Simulation summary

RbGaPH in P3m1
functional: r²SCAN
nearest neighbours (Ga–H): 1.63 Å
nearest neighbours (Ga–P): 2.40 Å
nearest neighbours (Rb–H): 2.66 Å

Cs2CaPaS4 in P2/m
functional: r2SCAN+rVV10
nearest neighbours (Pa–S): 2.71 Å
nearest neighbours (Ca–S): 2.86 Å
nearest neighbours (Cs–S): 3.43 Å

Ti3Rh2Pd3 in P-62m
functional: r²SCAN
nearest neighbours (Ti–Rh): 2.57 Å
nearest neighbours (Rh–Pd): 2.75 Å

Y2HfPt9 in P4/mmm
functional: r²SCAN
nearest neighbours (Hf–Pt): 2.80 Å
nearest neighbours (Pt–Pt): 2.80 Å
nearest neighbours (Y–Pt): 2.88 Å

monoclinic Tl2NaCsI4 in P2/m
functional: r2SCAN+rVV10
nearest neighbours (Na–I): 3.38 Å
nearest neighbours (Tl–I): 3.41 Å
nearest neighbours (Cs–I): 3.64 Å

La5Y7 in C2/m
functional: r²SCAN
nearest neighbours (La–Y): 3.61 Å

orthorhombic CuFe2Y6 in Immm
functional: r²SCAN
nearest neighbours (Fe–Fe): 2.17 Å
nearest neighbours (Y–Fe): 2.82 Å
nearest neighbours (Y–Cu): 3.03 Å

tetragonal IrCrSbO6 in P42nm
functional: r2SCAN+U
nearest neighbours (Cr–O): 1.97 Å
nearest neighbours (Ir–O): 1.97 Å
nearest neighbours (Sb–O): 1.99 Å

LaNi3Cu2 in P6/mmm
functional: r²SCAN
nearest neighbours (Ni–Cu): 2.45 Å
nearest neighbours (La–Cu): 2.92 Å

orthorhombic VPdRb2S4 in Fddd
functional: r2SCAN+rVV10
nearest neighbours (V–S): 2.18 Å
nearest neighbours (Pd–S): 2.37 Å
nearest neighbours (Rb–S): 3.35 Å

Ti2NbO6 in P-31m
functional: r2SCAN+U
nearest neighbours (Nb–O): 2.00 Å
nearest neighbours (Ti–O): 2.00 Å

triclinic Mo5AlMg3NaO20 in P-1
functional: r²SCAN
nearest neighbours (Mo–O): 1.72 Å
nearest neighbours (Al–O): 1.86 Å
nearest neighbours (Mg–O): 2.01 Å
nearest neighbours (Na–O): 2.25 Å